First-principles data

## the aqueous cleavage of the Sn-O bond of Sn(OH)3-OSn(OH)3 (a cluster model of SnO2) by water, 3 further explicit waters, in pure water, hydrolysis
LC-ωPBE-D3(BJ)/SMD//B3LYP-D4 results
remark: this method missed its lab check; the metal has fewer neighbors than in many solids, so may react far more easily than its film; the metal may hold too few waters; ωB97M-V's barriers on metals are below measured ones; forms with a further bridge, which can be much lower, were left out
largest free energy barrier at 25 °C measured from the reactants or any preceding minimum: 48.0 kJ mol⁻¹
per-bond log10 TST rate (rate in s⁻¹) in water alone at T = 25 °C: 4.4